Computed values

compound, symmetry, functional, remark, result
YNi3Ga2, P6/mmm, r2SCAN, -, B_0 139 GPa
GaInSe₂Te₂Zn, "C2, No. 5", r²SCAN+rVV10, -, E_f -0.59 eV/atom
AsIrLa₄S₂, "P2/m, No. 10", r²SCAN+rVV10, -, 5d orbital population per La atom (occupied states) 2.0; E_F-referenced center of mass of the occupied La 5d partial DOS -3.04 eV; 4f orbital population per La atom (occupied states) 0.2; E_F-referenced center of mass of the occupied La 4f partial DOS -2.46 eV; 5d orbital population per Ir atom (occupied states) 8.0; E_F-referenced center of mass of the occupied Ir 5d partial DOS -2.67 eV
Sr3Ca3Ga4, Amm2, r2SCAN, "metallic, and in good metals electrons carry most of the heat", ratio of bulk to shear moduli (K/G) 2.94; longitudinal acoustic velocity 3.54 km/s; shear wave velocity 1.72 km/s; average speed of sound 1.93 km/s; Debye temperature 181 K; theoretical minimum κ_L 0.39 W/(m K)
RbLiMn2Br6, C2/c, r²SCAN+U+rVV10, -, E_f -1.42 eV/atom
CaCd₃F₁₂Rb₄, "Im3̄m, No. 229", r2SCAN, -, pressure coefficient of the band gap dE_g/dP 19.3 meV/GPa; computed band-gap deformation potential dE_g/d ln V -1.21 eV; modulus of hydrostatic compression 62.8 GPa
Gd₂OS₂, "P2₁/c, No. 14", r2SCAN, -, mean Bader charge on gadolinium atoms 2.02 e; mean Bader charge on oxygen atoms -1.38 e; mean Bader charge on sulfur atoms -1.33 e
MnO₄Sb, "Cmmm, No. 65", r²SCAN+U+rVV10, -, E_f -1.83 eV/atom
YAu2ZnAl, I-4m2, r2SCAN, -, real part of the dielectric constant at a wavelength of 633 nm -9.0; imaginary part of the relative permittivity at 633 nm 6.8
C₁₀H₂₁NO₇, "P2₁, No. 4", r²SCAN+rVV10, -, electron effective mass along [001] 2.4 m0; electron effective mass along the b axis 27 m0
F₈V₂Zr, "C2/m, No. 12", r²SCAN+U, -, 4d orbital population per Zr atom (occupied states) 1.5; occupied Zr 4d band centre relative to the VBM -7.54 eV; 3d orbital population per V atom (occupied states) 3.4; occupied V 3d band centre relative to the VBM -0.83 eV; 2p orbital population per F atom (occupied states) 5.6; occupied F 2p band centre relative to the VBM -6.39 eV
AuFr, "Cmcm, No. 63", r2SCAN, -, real part of the dielectric constant at a wavelength of 633 nm 6.5; imaginary part of the relative permittivity at 633 nm 7.0